Simulation summary

Formula	Space group	System	Theory	Result	experimental value
Fe$_5$Ir$_3$	Cmmm, No. 65	-	r²SCAN	density 13.46 g/cm³; energy above competing phases 11 meV/atom; cohesive energy 5.76 eV/atom; states at Fermi level 0.30 per eV per atom	-
TiMnFe4	F-43m	-	r²SCAN	density 7.01 g/cm³; energy above competing phases -8 meV/atom; cohesive energy 4.55 eV/atom; states at Fermi level 0.43 per eV per atom	-
InAl2N3	Cmc21	-	r2SCAN+rVV10	density 4.94 g/cm³; energy above competing phases 5 meV/atom; cohesive energy 5.25 eV/atom	-
ordered CdSe$_{0.2}$S$_{0.8}$	R3m, No. 160	-	r²SCAN	density 4.90 g/cm³; energy above competing phases 7 meV/atom; cohesive energy 2.76 eV/atom	-
La$_3$GaO$_6$	Cmc2$_1$, No. 36	-	r²SCAN	density 6.12 g/cm³; energy above competing phases -6 meV/atom; cohesive energy 6.51 eV/atom	-
MgIn$_2$GeN$_4$	I$\bar{4}$2m, No. 121	-	r²SCAN	density 5.84 g/cm³; energy above competing phases 40 meV/atom; cohesive energy 4.07 eV/atom	-
VSi	P2$_1$3, No. 198	-	r²SCAN	density 5.02 g/cm³; energy above competing phases 104 meV/atom; cohesive energy 5.12 eV/atom; states at Fermi level 0.42 per eV per atom	-
Ba$_2$CuScO$_4$	P4/mmm, No. 123	-	r²SCAN	density 5.47 g/cm³; energy above competing phases -41 meV/atom; cohesive energy 5.72 eV/atom	-
Sr4Bi2O	I4mm	-	r2SCAN+rVV10	density 5.95 g/cm³; energy above competing phases -72 meV/atom; cohesive energy 3.97 eV/atom	-
Hf$_6$C$_5$	C2/m, No. 12	-	r²SCAN	density 12.51 g/cm³; energy above competing phases -14 meV/atom; cohesive energy 7.97 eV/atom; states at Fermi level 0.21 per eV per atom	-
Hf$_3$Co$_2$Zn$_3$	Cmcm, No. 63	-	r²SCAN	density 11.06 g/cm³; energy above competing phases 134 meV/atom; cohesive energy 4.31 eV/atom; states at Fermi level 0.58 per eV per atom	-
niobium digermanide	I4/mmm, No. 139	-	r²SCAN	density 8.11 g/cm³; energy above competing phases 85 meV/atom; cohesive energy 4.97 eV/atom; states at Fermi level 0.29 per eV per atom	NbGe2 (CrSi2 type, P6222): density 8.295 g/cm³ (X-ray density)
L21 Pd$_2$TiIn	-	-	r²SCAN	density 9.51 g/cm³; energy above competing phases -26 meV/atom; cohesive energy 4.44 eV/atom; states at Fermi level 0.84 per eV per atom	-
β-NaFeO2-type zinc germanium nitride	-	-	r²SCAN	density 6.07 g/cm³; energy above competing phases -229 meV/atom; cohesive energy 4.07 eV/atom	-
Cu$_3$Sn	P6$_3$/mmc, No. 194	-	r²SCAN	density 9.15 g/cm³; energy above competing phases 26 meV/atom; cohesive energy 3.71 eV/atom; states at Fermi level 0.24 per eV per atom	Cu3Sn (orthorhombic Cu3Ti type, Pmmn): density 8.9 g/cm³
pyrochlore scandium disilicate	-	-	r²SCAN	density 4.28 g/cm³; energy above competing phases 68 meV/atom; cohesive energy 6.76 eV/atom	density 4.28 g/cm³ (pyrochlore)
Co$_4$Rh$_4$Si	I4/mmm, No. 139	-	r²SCAN	density 9.90 g/cm³; energy above competing phases 79 meV/atom; cohesive energy 5.20 eV/atom; states at Fermi level 0.84 per eV per atom	-
Cr$_3$FeAs$_4$	P2/m, No. 10	-	r²SCAN	density 6.38 g/cm³; energy above competing phases 33 meV/atom; cohesive energy 3.62 eV/atom; states at Fermi level 0.28 per eV per atom	-
VCo$_4$Ga$_3$	I4/mmm, No. 139	-	r²SCAN	density 8.77 g/cm³; energy above competing phases 5 meV/atom; cohesive energy 4.26 eV/atom; states at Fermi level 0.48 per eV per atom	-
SrCa$_2$O$_3$	P$\bar{3}$m1, No. 164	-	r²SCAN	density 4.02 g/cm³; energy above competing phases 25 meV/atom; cohesive energy 5.52 eV/atom	-
Nb$_4$O$_5$	Cmmm, No. 65	-	r²SCAN	density 6.76 g/cm³; energy above competing phases 32 meV/atom; cohesive energy 6.83 eV/atom; states at Fermi level 0.24 per eV per atom	-
lead aluminate	Ama2, No. 40	-	r²SCAN	density 5.42 g/cm³; energy above competing phases 6 meV/atom; cohesive energy 5.77 eV/atom	PbAl2O4 (P21): density 5640 kg/m³
Li$_3$Au$_3$Sn$_2$	P$\bar{4}$m2, No. 115	-	r²SCAN	density 9.95 g/cm³; energy above competing phases 24 meV/atom; cohesive energy 3.12 eV/atom; states at Fermi level 0.26 per eV per atom	-
LiPuAs$_2$	P2$_1$/m, No. 11	-	r²SCAN	density 8.16 g/cm³; energy above competing phases -3 meV/atom; cohesive energy 3.65 eV/atom; states at Fermi level 0.13 per eV per atom	-
Ni$_9$SnSi$_2$	P4/mmm, No. 123	-	r²SCAN	density 8.75 g/cm³; energy above competing phases 16 meV/atom; cohesive energy 4.86 eV/atom; states at Fermi level 0.42 per eV per atom	-
Sc$_4$Al$_2$O	I4/mmm, No. 139	-	r²SCAN	density 3.06 g/cm³; energy above competing phases 119 meV/atom; cohesive energy 4.87 eV/atom; states at Fermi level 0.17 per eV per atom	-
ordered Mn$_3$Ge$_{0.5}$Si$_{0.5}$	P4/mmm, No. 123	-	r²SCAN	density 7.19 g/cm³; energy above competing phases 0 meV/atom; cohesive energy 3.71 eV/atom; states at Fermi level 0.43 per eV per atom	-
Hf$_2$NiGa$_3$	R$\bar{3}$m, No. 166	-	r²SCAN	density 11.00 g/cm³; energy above competing phases 68 meV/atom; cohesive energy 4.84 eV/atom; states at Fermi level 0.28 per eV per atom	-
NaSnSe$_2$	P$\bar{1}$, No. 2	treated as non-magnetic	r²SCAN	density 4.09 g/cm³; cohesive energy 3.13 eV/atom	-
Hf2Si	I4/mcm	-	r²SCAN	density 11.50 g/cm³; energy above competing phases -75 meV/atom; cohesive energy 6.59 eV/atom; states at Fermi level 0.38 per eV per atom	density 11.7 g/cm³ (tetragonal, calculated from lattice constants)
Zr$_3$SiO$_8$	I$\bar{4}$2m, No. 121	-	r²SCAN	density 5.53 g/cm³; energy above competing phases 47 meV/atom; cohesive energy 7.24 eV/atom	-
SrCuSF	P4/nmm, No. 129	-	r2SCAN+rVV10	density 5.09 g/cm³; energy above competing phases -26 meV/atom; cohesive energy 4.85 eV/atom	-